First-principles data

binary-encounter-Bethe (BEB) theory on Hartree-Fock orbitals with an ωB97M-V threshold gives gaseous SiMe3(NEt2) (name: (diethylamino)trimethylsilane) (remark: this method missed its lab check) a maximum total electron ionization cross section σ_max of 24.8 Å².
HISS predicts that the (P_C–C_i) defect complex in 4H-carborundum (C(h) site, total magnetization 0 μ_B (q = +1) and 1 μ_B (q = 0)) (remark: may be a broken-symmetry spin state; it has rearranged away from the named sites) has a ΔQ (+1/0) of 4.70 amu^½ Å and a ΔR_max between charge states +1 and 0 of 0.55 angstrom.
PBEsol on rescaled r²SCAN geometries gives a freestanding (100) thin film (t = 5.01 nm) of iridium (Ir) in Fm-3m, No. 225 (number of atomic layers N = 26) (remark: this method missed its lab check on elements' work functions) a work function Φ of 5.68 eV.
HSE06 on r²SCAN geometries predicts that an In atom (with a share of the trapped electrons; neighbours O at 2.16, 2.21, 2.25 and 2.45 Å; nearest metal In at 2.89 Å; 2.93 Å from the defect) at interstitial H (charge -1; as a hydroxyl; nearest metals Zn at 2.4 Å, Zn at 2.9 Å, In at 2.9 Å, Zn at 2.9 Å and In at 3.0 Å) in amorphous oxide of In and Zn in the atomic ratio 1:3 (remark: such values missed their lab check, which had only other elements; a learned potential made the glass; it may ionize in a larger cell; metals trap two of the electrons, and in HSE06 such forms are almost never as stable as charge +1; includes a lasting rearrangement of the glass; the sign means little, as η is near 1) has a ¹¹⁵In nuclear quadrupole coupling constant (C_Q) of -146 MHz and a ηQ of 0.94.
rev-vdW-DF2 gives an ordered monolayer of the amine C4H11N (R-NH2 → RNH2*, R = butyl) on clean Al(111) (molecules packed at 3.63 per nm², 1 to a cell) (remark: this kind of calculation missed its lab check; such tilts were far too large) a chain tilt θt away from the perpendicular to the surface of 56 deg.
r²SCAN+rVV10 predicts that an O atom (bonded to S) of intact adsorbed MeSO3H on clean W(110) (adsorption density 0.88 nm⁻²) (remark: at best metastable, as a reacted form is lower) has a r(O-S) of 1.42 angstrom and a height above the topmost non-hydrogen atom of the adsorbate-free surface of 4.7 angstrom.
PBEsol on r²SCAN geometries predicts that silver incorporated on the nitrogen sublattice in TaN in #189 (remark: not checked against measurements; may not be converged with the cell's size) has an Ag impurity formation energy, referenced to bulk Ag and N2 of 10.17 eV.
r²SCAN predicts that an O atom (bonded to 2 In and 1 Ga; 2.77 Å from the defect) at an O vacancy holding two H (charge 0; as two H on metals; the missing O was bonded to 2 In and 1 Ga; nearest metals In at 1.8 Å, Ga at 2.0 Å, In at 2.9 Å, Zn at 3.1 Å and In at 3.3 Å) in a-InGaZnO (In:Ga:Zn = 3:1:1) (remark: not checked against measurements; a learned potential made the glass; includes a lasting rearrangement of the glass; with the core hole its sign may differ) has an initial-state chemical shift of the O 1s binding energy from its mean in the defect-free film of 0.25 eV and an initial-state O 1s core-level binding energy shift relative to the same atom in the defect-free structure of 0.16 eV.
LAK ΔSCF on r²SCAN geometries gives an O atom (neighbours Zn at 1.89 Å (which has 3 O), Zn at 1.99 Å (5 O), Zn at 2.00 Å (4 O), In at 2.23 Å (5 O)) in a-InGaZnO (In:Ga:Zn = 1:3:6) (pristine structure from quench run 5) (remark: not checked against measurements; a learned potential made the glass) an O 1s core-level shift (CLS) from the mean O binding energy in the pristine film of -0.03 eV.
r²SCAN+rVV10//rev-vdW-DF2 predicts that CH3CH(CH2)NCHCHNCH(CH3)CH3* → CH3CH(CH3)NCHCHNC(CH2)CH3* + H* on the Al-terminated NiAl(100) surface (remark: not checked against measurements) has a reaction energy with each species adsorbed separately of 0.08 eV.
r²SCAN+rVV10//rev-vdW-DF2 predicts that Al(CH3)2Cl(ad) → Al(CH3)2(ad) + Cl(ad) on Al/Rh-terminated RhAl(110) precovered with CH3 at 7.9 × 10¹⁴ cm⁻² (cell cross-section 1.01 nm^2) (remark: the same calculation in rev-vdW-DF2 missed its lab check on clean surfaces' barriers; the saddle has no imaginary mode on a rigid slab; the layer rearranges into a higher form than its reference, and a lower one may exist; it binds differently on the clean surface) has a transition-state energy relative to that on the clean surface, both referenced to the gas phase of 3.33 eV.
harmonic transition-state theory on optB88-vdW//rev-vdW-DF2 predicts that the reaction Ti(C2H5)CpCl2* → TiCpCl2* + C2H5* on Al-terminated γ-TiAl(110) (remark: the same calculation in rev-vdW-DF2 missed its lab check on barriers; the program warned about an electronic state) has a base-10 logarithm of the forward reaction rate constant in s⁻¹ at 200 °C of 6.3, a base-10 logarithm of the forward reaction rate constant in s⁻¹ at 300 °C of 7.6, a base-10 logarithm of the forward reaction rate constant in s⁻¹ at 400 °C of 8.6 and a log₁₀(k_−1/s⁻¹), reverse step, per site with θ = 1 for each reacting adsorbate, T = 300 °C of 2.0.
HISS gives the point defect Cd_Si in diamond cubic elemental silicon (spin magnetic moments of 1 and 0 μB in charge states -1 and -2, respectively) a ΔQ (-1/-2) of 1.54 amu^½ Å and a ΔR_max between charge states -1 and -2 of 0.09 angstrom.
DD-r²SCAN gives the (Mg_C–N_C) defect complex in carbon (C) in Fd-3m, No. 227 (most stable configuration of each charge state) a lowest of the three principal elastic dipole components, charge -1, Fermi level pinned to the VBM (positive = lattice dilation) of 29.1 eV, an intermediate principal component of the defect elastic dipole in charge state -1, Fermi energy at the valence-band maximum, positive for a defect that expands the host of 30.0 eV and a highest principal component of the elastic dipole tensor, P_max (charge state -1, Fermi level at the valence band maximum, positive for expansion of the host) of 30.0 eV.
r²SCAN+rVV10//rev-vdW-DF2 gives the reaction BH3* → BH2* + H* on Mo(321) precovered with 7.2 Cl per nm² (1.11 nm² cell) (remark: not checked against measurements; the layer rearranges into a higher form than its reference, and a lower one may exist) a reaction energy with each species adsorbed separately of -0.60 eV.
HSE predicts that the (Ga_Si–Ge_Si) defect complex in quartz (silicon(IV) oxide) in P3_221, No. 154 (spin-1 center in the +1 charge state, symmetry close to C1) has a net spin magnetization summed over all Ga sites of -0.01 electrons, a net spin magnetization summed over all Ge sites of -0.01 electrons, a net spin magnetization summed over all O sites of 2.04 electrons and a net spin magnetization summed over all Si sites of -0.02 electrons.